Computed values

Task: estimate the r2SCAN result for a neutral Rh vacancy in Ti2RhSi2 [P4/mbm] (30-atom cell, from the pure elements).
Answer: defect formation enthalpy ΔH$_f$ 3.81 eV

Q: What does LDA give for the (11$\bar{2}$0) Mg$_2$SeTe surface [R$\bar{3}$m, No. 166] (12.1 Å film)?
A: The calculated smallest valence-to-conduction band gap at the same k-point is 0.845 eV.

Task: estimate the WC result for Y2RuNi [Fm-3m].
Answer: density of states N(E) averaged over approximately E$_F$ ± 0.4 eV 0.564 states/eV per atom

Q: What does HSE06 give for a neutral missing Y atom (v$_{Y}$) in CuIr$_4$Y$_2$P$_3$ [P$\bar{4}$m2, No. 115] (40-atom cell)?
A: The density of states N(E) averaged over approximately E$_F$ ± 0.4 eV is 0.226 states/eV per atom.

Task: estimate the r2SCAN result for a neutral Co antisite on the N site (Co$_{N}$) in NiCoY$_2$B$_2$N$_2$ [P$\bar{4}$m2, No. 115] (32-atom cell).
Answer: avg. 1NN radial relaxation around the defect (+ outward, − inward) 0.887 angstrom and maximum host-atom displacement 0.887 angstrom

Task: estimate the r2SCAN+D4 result for the (10-11) surface of Sr4In2Ga [R-3m] (9.5 Å film).
Answer: surface energy σ 0.70 J/m²

Q: What does BEEF-vdW give for the neutral O interstitial (O$_{i}$) in InCuPtHf [F$\bar{4}$3m, No. 216] (32-atom cell, from the pure elements) (remark: doubtful: it includes the strain energy of another functional's geometry)?
A: The defect formation enthalpy ΔH$_f$ is -0.96 eV.

Q: What does PET-OMat-S (machine-learned potential) give for a vanadium-for-Ti substitution in A15 PdTi$_3$ (1 in 24)?
A: The substitution energy E$_{sub}$ is 0.29 eV.

Q: What does r2SCAN+rVV10 give for AlCrSe$_3$ [Cmc2$_1$, No. 36]?
A: The magnetic moment is 0.60 μB/atom.

Task: estimate the mBEEF result for Zn2Se3O [Pn-3m].
Answer: formation energy per atom 0.24 eV/atom

Task: estimate the r2SCAN+D3(BJ)-ATM result for Pd2SnSe3 [P-3].
Answer: density of states N(E) averaged over approximately E$_F$ ± 0.4 eV 0.485 states/eV per atom

Q: What does PBEsol give for Ga$_2$FeZr$_6$ [P$\bar{6}$2m, No. 189]?
A: The density of states N(E) averaged over approximately E$_F$ ± 0.4 eV is 1.041 states/eV per atom.

Task: estimate the PBEsol result for the (100) surface of CaMgCu [P4/nmm] (4.2 Å film).
Answer: surface energy σ 0.74 J/m²

Q: What does PBEsol give for Pb$_2$SnP$_2$Se$_6$ [P3, No. 143] (remark: doubtful: the gap is so narrow that the bands may be inverted)?
A: The conduction-band effective mass is 0.38 m_0.

Task: estimate the rMS-RPBEl result for Co$_3$Zr$_2$Si$_5$ [C2/c, No. 15].
Answer: density of states N(E) averaged over approximately E$_F$ ± 0.4 eV 0.310 states/eV per atom, spin polarization near the Fermi level 1.58 % and maximum spin magnetic moment on a single atom 0.409 μB

Task: estimate the optPBE-vdW result for Si substituting for As (4-fold site) in Ca2AgCu4As3 [C222] (1 in 9) (remark: doubtful: it includes the strain energy of another functional's geometry).
Answer: substitution energy E$_{sub}$ 0.45 eV

Task: estimate the LDA result for a W-for-Mn substitution (W$_{Mn}$) in CsCl-type MnNi (12.5% W).
Answer: density of states N(E) averaged over approximately E$_F$ ± 0.4 eV 1.290 states/eV per atom, spin polarization near the Fermi level -19.72 %, total spin moment per cell 25.02 μB and maximum spin magnetic moment on a single atom 3.066 μB

Q: What does r2SCAN give for the (110) InIr$_2$W surface [P4/mmm, No. 123] (8.1 Å film)?
A: The E$_{vac}$ − E$_F$ is 4.68 eV.

Task: estimate the TM result for a neutral missing Sr atom (v$_{Sr}$) in Zn$_2$Ag$_2$SrBa [P$\bar{3}$m1, No. 164] (24-atom cell, from the pure elements) (remark: doubtful: it includes the strain energy of another functional's geometry).
Answer: defect formation enthalpy ΔH$_f$ 2.89 eV

Task: estimate the r2SCAN+rVV10 result for CoNbTiSi$_2$ [C2/m, No. 12].
Answer: density of states N(E) averaged over approximately E$_F$ ± 0.4 eV 0.572 states/eV per atom

Task: estimate the r2SCAN result for a neutral Cd vacancy in CdOsF6 [R-3] (32-atom cell).
Answer: total spin moment per cell 10 μB

Task: estimate the PBEsol result for the (010) SnGeSeTe surface [R3m, No. 160] (6.3 Å film).
Answer: ionization potential (IP) 4.55 eV

Task: estimate the PBEsol result for As substituting for Fe in FeAl6 [Cmcm] (1 in 4).
Answer: density of states N(E) averaged over approximately E$_F$ ± 0.4 eV 0.416 states/eV per atom

Q: What does PET-MAD-S 1.6 (machine-learned potential) give for Fr$_2$Se [Fm$\bar{3}$m, No. 225]?
A: The cell volume per atom is 50.3 Å^3/atom.